DFT results

SG4 predicts that Li$_2$ZnBr$_2$I$_2$ (space group P1, triclinic) (-1% [010] uniaxial strain) has a m$_h$* (harmonic average over directions) of 1.066 m_0, an E$_{strained}$ − E$_{unstrained}$ of 0.097 meV atom⁻¹ and a σ (uniaxial, tension positive) of -0.086 GPa.
r2SCAN meta-GGA predicts that Be$_2$PbS$_3$ (space group P$\bar{3}$m1, trigonal) has a mean atomic volume of 16 Å^3/atom.
DFT-LDA gives PbZnTe2 (space group R3m) a lowest q = 0 optical phonon frequency ν$_{opt}$ (minus sign if imaginary) of 24.68 1/cm.
PBEsol+D3(BJ) predicts that orthorhombic ZnGeN$_2$ (+2% [001] uniaxial strain, lateral dimensions fixed) has an electron band mass of 0.17 m_0.
optPBE-vdW predicts that C$_6$H$_{16}$CoN$_{10}$O$_8$ (space group P$\bar{1}$, triclinic) ((001) biaxial strain, ε = +3.6%) has a largest single-site spin moment (m$_{max}$) of 2.642 μ_B.
r2SCAN meta-GGA gives K3Ag3SbAs (space group R3m) (at 6 GPa) a strong optical absorption onset E$_{onset}$ at 10 μm⁻¹ of 1.798 eV, a reflectance R at λ = 589 nm of 42.06 %, a refractive index at 589 nm of 4.365, an extinction coefficient at 589 nm of 1.162, a refractive index at 193 nm of 1.165 and an extinction coefficient at 193 nm of 1.316.
DFT-LDA predicts that alpha-Ta$_2$C (space group P$\bar{3}$m1, trigonal) has an E$_{form}$ of -0.7 eV per atom. In the lab, Ta2C (P-3m1) shows a formation enthalpy of -210 kJ/mol (298.15 K).
DFT (PBEsol) gives Nb$_5$MoRu$_4$ (space group P4/mmm, tetragonal) a mean atomic volume of 16 Å^3/atom.
MACE-MPA-0 (machine-learned potential) gives Nb$_2$C (space group P$\bar{3}$m1, trigonal) ((11$\bar{2}$0) biaxial strain, ε = +2%) an E$_{strained}$ − E$_{unstrained}$ of 12.91 meV atom⁻¹ and an average in-plane stress (tensile positive) of 7.058 GPa.
SG4 gives BaSrAl$_4$O$_8$ (space group P$\bar{3}$1m, trigonal) a theoretical minimum direct energy gap of 4.434 eV.
EAM (force field) gives L12 Cu$_3$Ag (space group Pm$\bar{3}$m, cubic) (remark: without LO-TO splitting) a top zone-centre optical mode of 226 1/cm.
r2SCAN meta-GGA predicts that MnIrCoSn (space group F-43m) (remark: doubtful: it includes the strain energy of another functional's geometry) has an E$_{form}$ of -0.3 eV per atom.
r2SCAN meta-GGA gives Co$_2$AgCuAl$_6$ (space group P3m1, trigonal) (P = 6 GPa) a theoretical bandgap of 0.0 eV.
r2SCAN meta-GGA gives LaIrSbO$_6$ (space group P312, trigonal) (biaxially strained by -4.5% in the (0001) plane, cell otherwise fixed) a mean nearest-neighbour distance of 2.006 Å, a distance from antimony to the closest atom in its first coordination shell of 1.960 Å and a longest Sb bond length in the first coordination shell of 1.960 Å.
DFT (PBEsol) gives Hg3BiI3 (space group Pm) (-4.5% uniaxial strain along [010]) (remark: doubtful: two programs disagree under PBEsol) an extinction coefficient at 589 nm of 1.435.
MACE-MPA-0 (machine-learned potential) gives WNbV$_2$C$_3$ (space group R3m, rhombohedral) an E$_{form}$ of -0.4 eV per atom.